First-principles data

With r2SCAN, harmonic, we obtain for Sc$_{2}$Pd$_{4}$SnGe in P4/mmm, No. 123 a lowest zone-center optical phonon frequency from r2SCAN (imaginary modes shown as negative) of 54 cm-1, a highest zone-centre mode frequency from r²SCAN, neglecting LO–TO splitting of 245 cm-1, a lowest r2SCAN phonon frequency at zone-boundary points q = G/2 (negative if imaginary) of 32 cm-1, a wavenumber of the largest imaginary mode at the r²SCAN level (written as negative, 0 if absent) of 0 cm-1, a maximum phonon frequency (r2SCAN) of 246 cm-1 and a phonon DOS centroid (r2SCAN) of 125 cm-1.
Calculations on CoSn$_{3}$F$_{3}$ in Im$\bar{3}$, No. 204 (element: Sn) with r2SCAN+rVV10, harmonic yield a lowest zone-center optical phonon frequency from r2SCAN (imaginary modes shown as negative) of 58 cm-1, a highest zone-centre mode frequency from r²SCAN, neglecting LO–TO splitting of 344 cm-1, a lowest r2SCAN phonon frequency at zone-boundary points q = G/2 (negative if imaginary) of 52 cm-1, a wavenumber of the largest imaginary mode at the r²SCAN level (written as negative, 0 if absent) of 0 cm-1, a maximum phonon frequency (r2SCAN) of 347 cm-1 and a phonon DOS centroid (r2SCAN) of 176 cm-1.
With r2SCAN, harmonic, we obtain for Ta2Ru4CuGe in P4/mmm (element: Ge) a lowest zone-center optical phonon frequency from r2SCAN (imaginary modes shown as negative) of 87 cm-1, a highest zone-centre mode frequency from r²SCAN, neglecting LO–TO splitting of 238 cm-1, a lowest r2SCAN phonon frequency at zone-boundary points q = G/2 (negative if imaginary) of 54 cm-1, a wavenumber of the largest imaginary mode at the r²SCAN level (written as negative, 0 if absent) of 0 cm-1, a maximum phonon frequency (r2SCAN) of 258 cm-1 and a phonon DOS centroid (r2SCAN) of 171 cm-1.
Calculations on Na$_{2}$N in Immm, No. 71 with r2SCAN+rVV10, harmonic yield a lowest zone-center optical phonon frequency from r2SCAN (imaginary modes shown as negative) of -103 cm-1, a highest zone-centre mode frequency from r²SCAN, neglecting LO–TO splitting of 2155 cm-1, a lowest r2SCAN phonon frequency at zone-boundary points q = G/2 (negative if imaginary) of -244 cm-1, a largest imaginary phonon frequency from dispersion-corrected r2SCAN (given as negative, 0 if none) of -244 cm-1 and a maximum phonon frequency (r2SCAN) of 2155 cm-1.
Calculations on pyrope (Mg$_{3}$Al$_{2}$Si$_{3}$O$_{12}$) with r2SCAN, harmonic yield a lowest zone-center optical phonon frequency from r2SCAN (imaginary modes shown as negative) of 120 cm-1, a highest zone-centre mode frequency from r²SCAN, neglecting LO–TO splitting of 1068 cm-1, a lowest r2SCAN phonon frequency at zone-boundary points q = G/2 (negative if imaginary) of 119 cm-1, a wavenumber of the largest imaginary mode at the r²SCAN level (written as negative, 0 if absent) of 0 cm-1, a maximum phonon frequency (r2SCAN) of 1069 cm-1 and a phonon DOS centroid (r2SCAN) of 484 cm-1.
Calculations on LiTl2FeF6 in Fm-3m (element: Li) with harmonic phonons (r2SCAN, with PBEsol+U's Born charges) yield a lowest zone-center optical phonon frequency from r2SCAN (imaginary modes shown as negative) of 60 cm-1, a highest zone-centre mode frequency from r²SCAN, neglecting LO–TO splitting of 485 cm-1, a lowest r2SCAN phonon frequency at zone-boundary points q = G/2 (negative if imaginary) of 36 cm-1, a wavenumber of the largest imaginary mode at the r²SCAN level (written as negative, 0 if absent) of 0 cm-1, a maximum phonon frequency (r2SCAN) of 485 cm-1 and a phonon DOS centroid (r2SCAN) of 203 cm-1.
Calculations on ReRu$_{2}$GaGe$_{4}$ in P$\bar{4}$n2, No. 118 with r2SCAN, harmonic yield a lowest zone-center optical phonon frequency from r2SCAN (imaginary modes shown as negative) of 16 cm-1, a highest zone-centre mode frequency from r²SCAN, neglecting LO–TO splitting of 325 cm-1, a lowest r2SCAN phonon frequency at zone-boundary points q = G/2 (negative if imaginary) of 32 cm-1, a wavenumber of the largest imaginary mode at the r²SCAN level (written as negative, 0 if absent) of 0 cm-1, a maximum phonon frequency (r2SCAN) of 335 cm-1 and a phonon DOS centroid (r2SCAN) of 185 cm-1.
Calculations on ZnAl$_{4}$ON$_{4}$ in R3m, No. 160 with r2SCAN, harmonic yield a lowest zone-center optical phonon frequency from r2SCAN (imaginary modes shown as negative) of 95 cm-1, a highest zone-centre mode frequency from r²SCAN, neglecting LO–TO splitting of 856 cm-1, a lowest r2SCAN phonon frequency at zone-boundary points q = G/2 (negative if imaginary) of 56 cm-1, a wavenumber of the largest imaginary mode at the r²SCAN level (written as negative, 0 if absent) of 0 cm-1, a maximum phonon frequency (r2SCAN) of 883 cm-1 and a phonon DOS centroid (r2SCAN) of 490 cm-1.
Calculations on Lu$_{3}$HfN$_{4}$ in Pm$\bar{3}$m, No. 221 with r2SCAN, harmonic yield a lowest zone-center optical phonon frequency from r2SCAN (imaginary modes shown as negative) of 135 cm-1, a highest zone-centre mode frequency from r²SCAN, neglecting LO–TO splitting of 524 cm-1, a lowest r2SCAN phonon frequency at zone-boundary points q = G/2 (negative if imaginary) of 102 cm-1, a wavenumber of the largest imaginary mode at the r²SCAN level (written as negative, 0 if absent) of 0 cm-1, a maximum phonon frequency (r2SCAN) of 616 cm-1 and a phonon DOS centroid (r2SCAN) of 307 cm-1.